{"compound": "CuAl2", "space_group": "I4/mcm", "system": "free-standing 1.12 nm thick (101) film, 18 atomic layers, both faces Al-terminated and cut 0.34 Å above the next Cu layer, with 4.3 F atoms/nm² adsorbed in an ordered layer on the top face, 300 K, current along [1-1-1]", "method": "RPBE on rescaled r2SCAN geometries", "remark": "not checked against measurements; for the clean film: partly reconstructed from the ideal cut", "fraction of the adsorbate-free film's ballistic conductance along the same lattice direction": 0.834}
{"compound": "NbP", "space_group": "I41md", "system": "free-standing 0.66 nm thick (112) film, 6 atomic layers, unlike faces with the top one Nb-terminated, with 3.4 H atoms/nm² adsorbed in an ordered layer on the top face, 300 K, current along [1-10]", "method": "PBEsol + non-self-consistent spin-orbit coupling on rescaled r2SCAN geometries", "remark": "not checked against measurements; for the clean film: functionals differ widely on its moments", "fraction of the adsorbate-free film's ballistic conductance along the same lattice direction": 0.580}
{"compound": "TaN", "space_group": "P-6m2, #187", "system": "freestanding 1.3 nm thick membrane with (0001) surface orientation, made, 9-atomic-layer slab, Ta termination on both surfaces, ordered H overlayer adsorbed on the upper one at a coverage of 6.7 atoms/nm², 300 K, current ∥ [1-100]", "method": "PBEsol + non-self-consistent spin-orbit coupling on rescaled r2SCAN geometries", "remark": "not checked against measurements; a slightly lower magnetic state may exist; for the clean film: functionals differ widely on its moments", "fraction of the adsorbate-free film's ballistic conductance along the same lattice direction": 0.629}
{"compound": "TiSi2", "space_group": "Fddd, #70", "system": "freestanding 0.87 nm thick membrane with (111) surface orientation, made, axes labelled so that a is shortest and c longest, 14-layer slab, both surfaces Si-terminated, cut plane 0.28 Å above the next Si layer, 4.4 F atoms/nm² in an ordered overlayer on the upper surface, T = 300 K, transport along [10-1]", "method": "RPBE on rescaled r2SCAN geometries", "remark": "not checked against measurements; for the clean film: partly reconstructed from the ideal cut", "fraction of the adsorbate-free film's ballistic conductance along the same lattice direction": 0.869}